Computed values

Calculations on gaseous Cu(acac)(PF3) (name: (acetylacetonato)(trifluorophosphine)copper) with ωB97M-V without VV10//ωB97X-D3(BJ) (remark: not checked against measurements) yield a mean static electronic polarizability volume α′ of 17.8 Å³.
With scalar-relativistic r²SCAN, we obtain for an isolated pair of neutral Mo and Ta atoms (lowest electronic state found, spin-unrestricted) a ⟨S^2⟩ at 1.4 Å separation of 0.75, a ⟨S^2⟩ at 1.5 Å separation of 0.75, a ⟨S^2⟩ at 1.6 Å separation of 0.76, a ⟨S^2⟩ at 1.8 Å separation of 0.78 and a ⟨S^2⟩ at 2 Å separation of 1.39.
With transition-state theory with Eckart tunneling on PBE0-D3(BJ)//ωB97X-D3(BJ), we obtain for the gas-phase ligand exchange GaF3 + SiH2Cl2 → GaClF2 + SiH2ClF (remark: not checked against measurements; overstated, as the saddle lies below the reactants) a log10 of the high-pressure-limit rate constant (cm³ molecule⁻¹ s⁻¹) at 100 °C of -10.4, a log10 of the high-pressure-limit rate constant (cm³ molecule⁻¹ s⁻¹) at 200 °C of -11.2, a log10 of the high-pressure-limit rate constant (cm³ molecule⁻¹ s⁻¹) at 300 °C of -11.7 and a log10 of the high-pressure-limit rate constant (cm³ molecule⁻¹ s⁻¹) at 400 °C of -12.0.
Calculations on breithauptite (NiSb) with RPBE (remark: not checked against measurements) yield a ρλ along the a axis at constant λ of 9.48 ×10⁻¹⁶ Ω m², a product of bulk resistivity and electron mean free path for current along c, with constant mean free path of 10.3 ×10⁻¹⁶ Ω m² and a ρλ averaged over directions at constant λ of 9.73 ×10⁻¹⁶ Ω m².